1. monoclinic Ti2CoAu in P21/m, No. 11: DFT (PBEsol) average volume per atom 14.7 Å^3/atom
2. trigonal Ru2RhCo5 in P3m1, No. 156, Fe dopant on a Ru site (site 1 of 2), 12.5% Fe substitution: r2SCAN meta-GGA lattice constant a 2.592 Å, lattice constant c 16.46 Å, ⟨d⟩ from the doped site to its 12 NNs 2.578 Å, relative change in mean atomic volume -0.320 %
3. La2PdAs in Cmcm, (001) surface, 8.7 Å film: r2SCAN meta-GGA average nearest-neighbor distance ⟨d_NN⟩ 2.905 Å, z_max − z_min of the slab's atomic positions 6.577 Å, shortest nearest-neighbor distance 2.824 Å
4. trigonal W3Mo3Cr2N8 in P3m1, No. 156: rev-vdW-DF2 density of states within about 0.4 eV of the Fermi energy 0.518 states/eV per atom
5. monoclinic SnGe13C2 in Cm, No. 8, neutral missing Ge atom (site 10 of 13), calculated in a cell of 48 atoms: r2SCAN meta-GGA density of states within about 0.4 eV of the Fermi energy 0.149 states/eV per atom
6. tetragonal MgY2Ni in P4/mmm, No. 123, neutral Mg self-interstitial, calculated in a cell of 32 atoms: r2SCAN meta-GGA density of states within about 0.4 eV of the Fermi energy 0.675 states/eV per atom
7. hexagonal SrRh6As4 in P-6m2, No. 187, neutral C in an interstitial position, supercell size: 33 atoms, reference: pure elements: MACE-MPA-0 (machine-learned potential) E_f 2.88 eV
8. TiCo2P2 in P-3m1, (11-20) surface, 7.2 Å film: BEEF-vdW density of states within about 0.2 eV of the Fermi energy 1.077 states/eV per atom
9. AuSn5P4 in I4/mmm, (100) surface, 7.8 Å film: DFT (PBEsol) vacuum work function 4.63 eV
10. monoclinic ScIrO4 in P21/c, No. 14: optPBE-vdW (remark: doubtful: it includes the strain energy of another functional's geometry) enthalpy of formation -2.06 eV per atom
11. rock salt scandium nitride: r2SCAN meta-GGA lattice constant a 4.510 Å; vs expt.: a = 4.505 Å (NaCl type)
12. trigonal MnPt2Ni9 in P-3m1, No. 164: DFT (PBEsol) magnetic moment 0.80 μB/atom
13. LaPtSi2 in C2/c, Ga substituting for Si (3-fold site), 1 in 16: r2SCAN meta-GGA substitutional energy 0.15 eV
14. tetragonal Al3B2As5(1 0 0) slab in I-4m2, No. 119, t_film = 5.6 Å: r2SCAN meta-GGA average nearest-neighbor distance ⟨d_NN⟩ 2.214 Å, z_max − z_min of the slab's atomic positions 4.534 Å, shortest nearest-neighbor distance 1.681 Å
15. Ta2Nb3C4 in C2/m, neutral Nb-on-Ta antisite, 27-atom cell, from the pure elements: DFT (PBEsol) E_f -0.04 eV
16. Re3As7 in Im-3m: r2SCAN meta-GGA density of states within about 0.4 eV of the Fermi energy 0.464 states/eV per atom
17. orthorhombic Y5Ni2Sn in Fmmm, No. 69, neutral missing Sn atom, supercell size: 32 atoms, reference: pure elements: DFT-LDA (remark: doubtful: it includes the strain energy of another functional's geometry) E_f 3.24 eV
18. trigonal Ti3Pd4In2(10-10) slab in P-3m1, No. 164, t_film = 11.5 Å: DFT (PBEsol) γ_surf 1.71 J m-2
19. orthorhombic SiSn in Imm2, No. 44, neutral missing Si atom (site 4 of 5), calculated in a cell of 30 atoms: r2SCAN meta-GGA mean outward NN displacement Δr around the defect -0.356 Å, largest host-atom relaxation distance 0.518 Å
20. Ga2AlAsSb2 in Cm, Ge substituting for Al, 1 in 6: optB88-vdW calculated highest occupied to lowest unoccupied eigenvalue gap 0.000 eV
21. Pd3Bi2S2 in C2/m, Ni substituting for Pd (site 2 of 3), 1 in 12: PET-OMat-S (machine-learned potential) substitutional energy 0.17 eV
22. orthorhombic Ti2VSi3 in Amm2, No. 38, neutral Si-on-Ti antisite defect (site 1 of 2), calculated in a cell of 36 atoms: r2SCAN+D3(BJ)-ATM density of states within about 0.4 eV of the Fermi energy 0.540 states/eV per atom
23. monoclinic WTi7Si5Ge3 in Pm, No. 6, neutral missing Ti atom (site 3 of 7), calculated in a cell of 32 atoms: HSE06 hybrid DFT density of states within about 0.4 eV of the Fermi energy 0.410 states/eV per atom
24. monoclinic Pd2NiAu3Sn6(1 1 0) slab in C2/m, No. 12, t_film = 12.1 Å: HSE06 hybrid DFT calculated electronic band gap 0.00 eV